ThRu3Si2 [P6/mmm] (compare: mixture) was studied in LDA against the same mixture, where its energy in LDA above the mixture of its competing phases equals 47 meV per atom. Pb(OH)Cl [P63mc] was studied in hybrid DFT (HSE06), where its calculated band gap equals 4.21 eV. Ba2Te3Cl [Cmmm] was studied in r2SCAN+rVV10, where its formation energy equals -1.74 eV/atom. Li4Ba [I4/mmm] was studied in DFT-PBE, where its density equals 1.79 g/cm³, its energy above competing phases equals 44 meV/atom, its cohesive energy equals 1.62 eV/atom and its states at Fermi level equals 0.59 per eV per atom. Within DFT (r2SCAN), Li2B11C3 [Cm] (remark: the magnetic order is undecided) is found to have a largest atomic moment of 0.16 μB, a magnetisation of 0.07 T, a size of the spin polarisation at Fermi level of 20 % and a lead of parallel spins over the best other order of 5 meV per magnetic atom. HfNBr [Pmmn] was studied in r2SCAN+D4, where its magnetic moment equals 0.00 μB/atom. Within DFT-PBE, Cs5GdTe4 [P-4m2] is found to have a magnetic moment of 0.70 μB/atom. Within DFT (r2SCAN), Mn3Os3SiAs2 [P-62m] is found to have a calculated band gap of 0.00 eV.